Computed values

gas-phase dissociative ionization e⁻ + GeCl2(NEtMe) → GeCl(NEtMe)⁺ + Cl + 2 e⁻ by r2SCAN-D4//ωB97X-D3(BJ) (remark: not checked against measurements) => thermochemical threshold energy at 0 K 10.33 eV
CH2CH(a) → C2H2(a) + H(a) on the Al-terminated (110) face of Al3Ta by rev-vdW-DF2 (remark: this method missed its lab check) => activation barrier from the adsorbed reactant 0.97 eV
bare Ir(111) slab, N atom (bonded to 2 C and Sn, and to Ir of the surface; one of 2 alike) of intact adsorbed Sn(NMe2)4, coverage 0.98 × 10¹⁴ cm⁻² by RPBE ΔSCF on r2SCAN+rVV10 geometries (remark: its lab check passed, but had no case like this; partly dissociated, with a bond stretched by over 18%; at best metastable, as a reacted form is lower) => core-level N 1s binding energy (from the Fermi level, calibrated to one measured line) 397.77 eV
amorphous In-Ga-Zn oxide (In:Ga:Zn = 10:1:1), O atom (bonded to 3 In and 1 Zn; 3.75 Å from the defect) at interstitial H (charge -1; as a hydroxyl; nearest metals In at 2.6 Å, In at 2.7 Å, In at 2.7 Å, In at 2.8 Å and In at 2.9 Å) by HSE06 on r2SCAN geometries (remark: such values missed their lab check; a learned potential made the glass; it may ionize in a larger cell; metals trap two of the electrons, and in HSE06 such forms are almost never as stable as charge +1; the sign means little, as η is near 1) => quadrupole coupling C_Q of ¹⁷O 2.95 MHz
P adlayer on the mixed Al/Rh-terminated RhAl(110) surface, slab area 1.01 × 10⁻¹⁴ cm² per cell by rev-vdW-DF2 => work function (1.0 per nm²) 5.14 eV, mean Bader charge per adsorbate (1.0 per nm²) -1.04 e, work function (4.0 per nm²) 5.32 eV, mean Bader charge per adsorbate (4.0 per nm²) -0.37 e, work function (5.9 per nm²) 5.18 eV, mean Bader charge per adsorbate (5.9 per nm²) -0.24 e
hydroxylated (-111) face of monoclinic-phase ZrO2 bearing 4.5 bridging OH groups per square nanometer, surface Zr atom (bonded to 6 O, and to O of the adsorbate; 1.6 Å below the adsorbate-free surface's top heavy atom) beside the adsorbed product of the step OH* + MeSO3H → O3SMe* + H2O, coverage 0.75 × 10¹⁴ cm⁻² by r2SCAN ΔSCF on r2SCAN+rVV10 geometries (remark: its lab check passed, but had no case like this; its calibration, in a metal, may not carry over; the product may have lower forms; less sure for a transition metal in a compound) => core-level Zr 3d5/2 binding energy (from the vacuum level of the adsorbate-free surface, calibrated to one measured line) 185.85 eV
ruthenium metal (space group P6_3/mmc, #194), freestanding 1.41 nm (10-10) film, 12 atomic layers, Ru termination top and bottom, bulk-truncated d12 = 0.78 Å by PBEsol on rescaled r2SCAN geometries (remark: functionals differ widely on its moments) => density of states at the Fermi level 1.27 states/(eV atom)
cleavage of the Si–Si bond in the Si cluster model SiF3-SiH3 by HF in water, with 3 extra explicit water molecules and 1 M etchant, via an associative route by DLPNO-CCSD(T)/CBS//B3LYP-D4 plus ωB97M-V/SMD solvation (remark: this method missed its lab check; a lower path may exist) => Gibbs energy barrier at 25 °C (largest rise from the reactants or any minimum reached first) 111.9 kJ/mol, log10 of the Eyring rate per bond in s⁻¹ (25 °C, 1 mol/L of etchant) -6.8
HBr-covered MgO(100) (0.7 HBr/nm², initially bare), reaction HBr(g) → HBr(surface, split or whole), periodic surface cell, 1.41 nm² in area by rev-vdW-DF2//r2SCAN+rVV10 (remark: not checked against measurements) => mean reaction energy (from zero up to this coverage) -1.26 eV
Cu (space group Fm-3m), under a constant hydrostatic pressure of 4 GPa, in tension along [100], other stresses relaxed, stress and strain counted from the hydrostatic state by PBEsol (remark: past the first instability in r2SCAN) => true tensile stress (at 10% tensile strain) 12.0 GPa, true tensile stress (at 12.5% tensile strain) 15.3 GPa, true tensile stress (at 15% tensile strain) 18.5 GPa, true tensile stress (at 17.5% tensile strain) 21.5 GPa, true tensile stress (at 20% tensile strain) 24.2 GPa, true tensile stress (at 22.5% tensile strain) 26.6 GPa
one excess Ge atom in hydrogenated a-SiN at 20 at.% H, averaged over cells with only the lowest-energy site of each counted by r2SCAN+rVV10 on r2SCAN geometries (remark: not checked against measurements; the glass is a bond-switching model; the guest binds to a flaw of the glass in some cells; a charge between them is left out, as it didn't stay on the guest; inside a band) => transition level above valence band (+4/+2) -0.67 eV
the aqueous cleavage of the Ge-O bond of Ge(GeH3)3-OH (a cluster model of germanium) by H2O2 (keeping its O-O bond), 3 further explicit waters, etchant at 1 mol/L, associative path by r2SCAN-D4/SMD//B3LYP-D4 (remark: this method missed its lab check) => Gibbs energy barrier at 25 °C (largest rise from the reactants or any minimum reached first) 85.4 kJ/mol, log10 of the Eyring rate per bond in s⁻¹ (25 °C, 1 mol/L of etchant) -2.2
monoclinic HfO2 (space group P21/c), Si on Hf's site, charge +1, spin 1/2, about C1 symmetry, nucleus: O with 3 Hf at 2.07 to 2.19 Å and 1 O at 2.19 Å, with the most spin by DD-PBE0 on HSE06 geometries => isotropic ¹⁷O hyperfine coupling a -69.3 MHz, axial ¹⁷O hyperfine coupling b (A∥ = a + 2b) -80.7 MHz, quadrupole coupling eQVzz/h of ¹⁷O -7.28 MHz, net spin on the atom (in its Voronoi cell) 0.495 electrons
a free-standing (-101) film of 8 cation layers cut from monoclinic (P21/c) Hf0.5Zr0.5O2, Hf and Zr in alternate planes, with 1 H2O taken up on each face per 35 Å² cell by r2SCAN+rVV10 (remark: not checked against measurements) => mean bond length of O bound to 3 cations (at the surface) 2.10 Å, mean Bader charge of O bound to 3 cations (at the surface) -1.31 e, mean bond length of OH bound to 1 cation (at the surface) 1.98 Å, mean Bader charge of OH bound to 1 cation (at the surface) -0.65 e, mean bond length of OH bound to 2 cations (at the surface) 2.18 Å, mean Bader charge of OH bound to 2 cations (at the surface) -0.68 e
reaction Si2H6* → 2 SiH3* on Si/Ti-terminated C54-TiSi2(131) (axes a < b < c) by rev-vdW-DF2 => Si-Si distance in the transition state (breaking bond) 3.14 Å, magnitude of the transition state's imaginary frequency (rigid slab) 158 cm-1, net Bader charge on the adsorbate in the transition state -0.96 e, zero-point correction to the forward barrier -0.06 eV
Cu2O(100) surface bearing 5.6 bridging OH groups per nm², representing the native oxide of copper, reaction C6H6N* + H* → aniline at a full inhibitor layer of aniline (bound by aniline + OH* → C6H6N* + H2O; 4.2 per nm²), 1.43 nm² of surface per supercell by transition-state theory on r2SCAN+rVV10 (remark: this method missed its lab check on layers' densities and losses; a higher saddle may lie on the way; the loss may only thin the layer) => log10 of the net rate per site in s⁻¹, ignoring competing reactions (150 °C) -18.6, log10 of the net rate per site in s⁻¹, ignoring competing reactions (250 °C) -11.4, log10 of the net rate per site in s⁻¹, ignoring competing reactions (350 °C) -6.6, log10 of the net rate per site in s⁻¹, ignoring competing reactions (450 °C) -3.2